Simulation summary

We ran r²SCAN on perovskite potassium copper trifluoride [I4/mcm] and found that its 1D u_rms(K) at 0 K is 0.061 Å, its 1D u_rms(Cu) at 0 K is 0.041 Å and its 1D u_rms(F) at 0 K is 0.069 Å.
When Ca₃HfZr₂N₆ [C2/m] is calculated with r2SCAN with spin–orbit coupling (remark: The undoped crystal's own electrons and holes change the coefficient by 10 μV/K or more up to 10¹⁸ per cm³ at 900 K, and the second set's often at heavier doping and lower temperature too. Those values hang on the gap, and on giving electrons and holes the same relaxation time. r2SCAN usually makes a gap too narrow. HSE06 gives these bands a gap of 1.38 eV), the electrical conductivity per relaxation time σ/τ of the undoped material at 600 K is 0.0026 ×10¹⁸ per Ω m s and the electrical conductivity per relaxation time σ/τ of the undoped material at 900 K is 0.068 ×10¹⁸ per Ω m s.
When molybdenum dibromide dioxide (MoO₂Br₂) [Cc] is calculated with r²SCAN (remark: signs depend on the cell's orientation), the d31 (SHG) is -8.73 pm/V, the d11 (SHG) is 8.01 pm/V, the d33 (SHG) is -5.62 pm/V, the d13 (SHG) is -4.35 pm/V, the d32 (SHG) is 2.47 pm/V and the d12 (SHG) is -0.46 pm/V.
We ran HSE06 with spin–orbit coupling on free carriers (electrons) in Ba₃SrCa₂Te₆ [C2/m] and found that its Seebeck coefficient S at T = 600 K and doping concentration 1e+18 cm⁻³ is -572 uV/K, its Seebeck coefficient S at T = 600 K and doping concentration 1e+19 cm⁻³ is -374 uV/K, its Seebeck coefficient S at T = 600 K and doping concentration 1e+20 cm⁻³ is -187 uV/K and its Seebeck coefficient S at T = 600 K and doping concentration 1e+21 cm⁻³ is -55 uV/K.
We ran r²SCAN on SrGeOS2 [P212121] (at 300 K) and found that its 100 × F_cubic/F_harmonic at classical thermal displacements is 17, its percentage share of four-phonon interactions in the scattering of heat-conducting phonons is 9 and its Wigner coherence term as a percentage of total κ_L is 13.
When BaHgSnS₄ [Ama2] is calculated with r2SCAN+rVV10 and r2SCAN, the ν of the strongest IR band is 216 cm-1, the intensity of the strongest IR band is 244 km/mol, the total IR intensity is 2033 km/mol and the maximum polar-mode LO frequency ω_LO is 394 cm-1.
When CaRuO₄ [Pbcn] (at 600 kelvin) is calculated with r²SCAN, the κ_lat (a axis) is 1.4 W/m·K, the κ_L,b is 1.3 W/m·K and the κ_ph ∥ c is 1.9 W/m·K.
When WMoSe2S2 [P-3m1] (at 300 K) is calculated with r2SCAN+rVV10, the κ-weighted median phonon group velocity for transport along the least conductive direction is 1.4 km/s and the median lifetime of heat-carrying phonons along the direction of lowest thermal conductivity is 140 ps.
We ran r2SCAN+rVV10 on YScSe3 [R3] (at 600 K) and found that its median phonon MFP for thermal transport is 26 nm, its median group speed of heat-conducting phonon modes is 2.4 km/s and its median τ of heat-carrying phonons is 9.3 ps.
When Er2S3 [Pnma] is calculated with r²SCAN, the upper limit of the phonon spectrum is 350 cm-1, the phonon band center is 190 cm-1, the Debye temp. (from avg. phonon frequency) is 365 K, the max. phononic bandgap width is 14 cm-1, the zero-point energy (ZPE) is 35.4 meV/atom and the constant-volume specific heat (Cv, 298 K) is 0.267 kJ/(kg K).
When electrons in LaMgCuP2 [P3m1] is calculated with HSE06 with spin–orbit coupling, the Seebeck coefficient S at T = 900 K and doping concentration 1e+18 cm⁻³ is -618 uV/K, the Seebeck coefficient S at T = 900 K and doping concentration 1e+19 cm⁻³ is -512 uV/K, the Seebeck coefficient S at T = 900 K and doping concentration 1e+20 cm⁻³ is -319 uV/K and the Seebeck coefficient S at T = 900 K and doping concentration 1e+21 cm⁻³ is -146 uV/K.
When La₃SnO [Pm3̄m] is calculated with PBEsol with spin–orbit coupling, the resistivity temperature coefficient α at 300 K is 0.35 % per K, the resistivity ρ at T = 77 K is 6.4 μΩ-cm, the 8 nm wire resistivity at 300 K along the best of three axes is 41 μΩ-cm, the current-weighted MFP at 300 K is 3.5 nm, the τ_Drude (300 K) is 6.7 fs and the Wiedemann–Franz electronic thermal conductivity at 300 K is 23 W/m·K.
When Ba₂CdAs₂ [Cmc2₁] is calculated with r2SCAN and r2SCAN+rVV10 (remark: signs depend on the cell's orientation), the electronic EO coefficient r13^el is 0.47 pm/V, the electronic EO coefficient r33^el is 0.83 pm/V, the electronic EO coefficient r51^el is 0.48 pm/V, the electronic EO coefficient r23^el is -0.21 pm/V and the electronic EO coefficient r42^el is -0.20 pm/V.
We ran r²SCAN on La₂Zr₂O₅Se₂ [I4/mmm] (remark: without LO-TO splitting) and found that its highest-frequency Γ mode without LO–TO splitting is 828 cm-1.
When cubic perovskite strontium cobaltite is calculated with PBEsol, the λ_ep (minority spin) is 0.88 and the spin-resolved λ_tr for the minority channel is 0.99.
We ran r2SCAN with spin–orbit coupling on holes in the valence band of Ag₂Al₂TeS₃ [C2] and found that its largest ratio of power factor to scattering time at 300 K is 19 ×10¹⁰ W/(m K² s), its largest ratio of power factor to scattering time at 600 K is 24 ×10¹⁰ W/(m K² s) and its largest ratio of power factor to scattering time at 900 K is 24 ×10¹⁰ W/(m K² s).